{"compound": "BaTiO₃/K₀.₅Ag₀.₅TaO₃ heterojunction, pseudomorphic on SrTiO₃(001)", "method": "a dielectric-dependent hybrid + SOC", "remark": "this method failed a lab check: barrier for electrons", "electron barrier from the first layer into the second [eV]": 0.231}
{"compound": "In0.8125Ga0.1875As/In0.5Al0.375Ga0.125As0.875P0.125 on InP(001)", "method": "HSE06 + SOC", "electron barrier from the first layer into the second [eV]": 0.533, "hole barrier from the first layer into the second [eV]": 0.310, "calculated first layer's gap [eV]": 0.421, "calculated second layer's gap [eV]": 1.27}
{"compound": "In₀.₆₂₅Ga₀.₃₇₅As₀.₉₃₇₅P₀.₀₆₂₅/InAs₀.₂₅P₀.₇₅ heterojunction, pseudomorphic on InP(001)", "method": "HSE06 + SOC", "electron barrier from the first layer into the second [eV]": 0.237, "hole barrier from the first layer into the second [eV]": 0.261, "calculated first layer's gap [eV]": 0.595, "calculated second layer's gap [eV]": 1.09}
{"compound": "Al0.125Ga0.875As/Al0.4375Ga0.5625As on GaAs(001)", "method": "HSE06 + SOC", "electron barrier from the first layer into the second [eV]": 0.295, "hole barrier from the first layer into the second [eV]": 0.181, "calculated first layer's gap [eV]": 1.44, "calculated second layer's gap [eV]": 1.92}